DFT results

crystal  space group  case  theory  remark  result
Au1 Ni2 Sn2  P3m1, trigonal  -  WC  -  mean density of states in a window of roughly ±0.2 eV centred on EF 0.416 states/eV per atom
Pb4 S3 Se3 Zn2  C2/m, monoclinic  -  SOGGA  doubtful: it includes the strain energy of another functional's geometry  ΔHf -0.44 eV atom⁻¹
N4 S3 Se1 Sr10  P1, triclinic  -1% biaxial strain parallel to (010)  HSE03  -  volume per atom 25.1 Å³ per atom
O9 Pb2 Sn1 Ti3  P4/mmm, tetragonal  -  MACE-MPA-0 (machine-learned potential)  without LO-TO splitting  highest Γ-point phonon frequency 675 cm-1
Mg6O5Se  C2/m  -  DFT-r2SCAN  -  volume per atom 11.1 Å³ per atom
Hg1 Mg5 S1 Se5  R3, rhombohedral  -  DFT-PBEsol  -  volume per atom 25.9 Å³ per atom
NbIrGa5  P4/mmm  at 5 GPa  DFT (LDA)  -  mean density of states in a window of roughly ±0.2 eV centred on EF 0.454 states/eV per atom
Co2Pd2GeSi  P4mm  -  DFT-r2SCAN  -  mean density of states in a window of roughly ±0.2 eV centred on EF 0.519 states/eV per atom; spin polarisation near the Fermi level -50.31 %; largest on-site spin moment 1.550 μ_B
Pd1 Pt2 Sb1 Te1  P21/m, monoclinic  -  DFT-HSE06  -  calculated band-gap energy 0.00 eV
Ba3Cu6SiGe2  C2/m  +0.75% biaxial strain in the (001) plane  DFT-r2SCAN  -  a-axis lattice constant 7.364 Å; length of lattice vector b 12.75 Å; c-axis length 6.143 Å; volumetric mass density 6.071 g/cc; mean nearest-neighbour distance 2.628 Å; smallest first-neighbour distance of barium 3.153 Å
Al3 Ga1 P2 Sb2  Amm2, orthorhombic  [001] axis strained uniaxially by -1%  DFT-HSE06  -  d_max from P to its first coordination shell 2.435 Å; avg. transverse strain εT 0.319 %
YCr2Ga2  I4/mmm  -  PET-OMat-S (machine-learned potential)  -  lowest optical phonon frequency at Γ (imaginary shown as negative) -26.52 cm-1